Relaxed structures from a DFT study of the reaction Ru(dmbd)(CO)3* + O* → Ru(dmbd)(CO)2* + CO2* on Ru(10-15) precovered with 5.9 O per nm²

They can include metastable forms and reference structures, such as a clean host or a free molecule. Learned potentials proposed many of the starting structures, and made any amorphous part.

A slab (O10Ru100), relaxed in rev-vdW-DF2 with the first 50 atoms held:
110
Lattice="14.2115 0 0 -6.4626 11.9131 0 0 0 25" pbc="T T F"
Ru 7.378 0.919 6
Ru 6.086 3.301 6
Ru 4.793 5.684 6
Ru 3.501 8.067 6
Ru 2.208 10.449 6
Ru 0.273 0.148 6.134
Ru -1.02 2.53 6.134
Ru -2.312 4.913 6.134
Ru -3.605 7.296 6.134
Ru -4.897 9.678 6.134
Ru 4.793 1.058 6.803
Ru 3.501 3.441 6.803
Ru 2.208 5.824 6.803
Ru 0.916 8.206 6.803
Ru -0.377 10.589 6.803
Ru 11.899 0.287 6.937
Ru 10.607 2.67 6.937
Ru 9.314 5.053 6.937
Ru 8.022 7.435 6.937
Ru 6.729 9.818 6.937
Ru 2.208 1.198 7.607
Ru 0.916 3.581 7.607
Ru -0.377 5.963 7.607
Ru -1.669 8.346 7.607
Ru -2.962 10.729 7.607
Ru 9.314 0.427 7.741
Ru 8.022 2.81 7.741
Ru 6.729 5.192 7.741
Ru 5.437 7.575 7.741
Ru 4.144 9.957 7.741
Ru -0.377 1.338 8.411
Ru -1.669 3.72 8.411
Ru -2.962 6.103 8.411
Ru -4.254 8.485 8.411
Ru -5.547 10.868 8.411
Ru 6.729 0.567 8.544
Ru 5.437 2.949 8.544
Ru 4.144 5.332 8.544
Ru 2.852 7.714 8.544
Ru 1.559 10.097 8.544
Ru 11.25 1.477 9.214
Ru 9.957 3.86 9.214
Ru 8.665 6.242 9.214
Ru 7.372 8.625 9.214
Ru 6.08 11.008 9.214
Ru 4.144 0.706 9.348
Ru 2.852 3.089 9.348
Ru 1.559 5.471 9.348
Ru 0.267 7.854 9.348
Ru -1.026 10.237 9.348
Ru 8.666 1.619 10.002
Ru 7.385 4.015 10.024
Ru 6.073 6.391 10.002
Ru 4.788 8.756 9.986
Ru 3.523 11.151 10.028
Ru 1.575 0.844 10.112
Ru 0.267 3.241 10.12
Ru -1.005 5.604 10.142
Ru -2.3 7.993 10.138
Ru -3.595 10.387 10.133
Ru 6.092 1.742 10.793
Ru 4.763 4.125 10.828
Ru 3.506 6.535 10.808
Ru 2.208 8.905 10.804
Ru 0.897 11.302 10.797
Ru 13.167 0.961 10.934
Ru 11.881 3.356 10.921
Ru 10.57 5.746 10.938
Ru 9.297 8.139 10.941
Ru 8.011 10.506 10.925
Ru 3.475 1.886 11.599
Ru 2.173 4.237 11.61
Ru 0.874 6.638 11.647
Ru -0.431 9.034 11.594
Ru 10.577 1.102 11.741
Ru 9.294 3.494 11.75
Ru -1.689 11.418 11.664
Ru 8.055 5.86 11.784
Ru 6.753 8.294 11.842
Ru 5.416 10.691 11.772
Ru 0.923 2.034 12.282
Ru -0.322 4.394 12.362
Ru -1.621 6.819 12.367
Ru -2.905 9.21 12.362
Ru 2.812 10.866 12.449
Ru -4.233 11.629 12.36
Ru 7.979 1.242 12.488
Ru 6.701 3.604 12.461
Ru 5.399 5.947 12.517
Ru 4.016 8.395 12.623
Ru 12.558 2.06 13.127
Ru 11.239 4.571 13.139
Ru 7.385 11.817 13.137
O 7.012 6.787 13.231
Ru 10.035 6.966 13.166
O 5.684 9.342 13.224
Ru 8.77 9.376 13.168
Ru 5.504 1.371 13.287
Ru 2.855 6.264 13.314
Ru 1.606 8.489 13.304
Ru 0.281 10.996 13.291
Ru 4.135 3.851 13.377
O -1.315 3.78 13.996
O -2.524 6.282 14.067
O -3.8 8.715 14.078
O -5.195 11.189 14.055
O 3.197 7.938 14.429
O 0.685 9.706 14.536
O 4.668 2.384 14.571
O 3.309 4.972 14.652
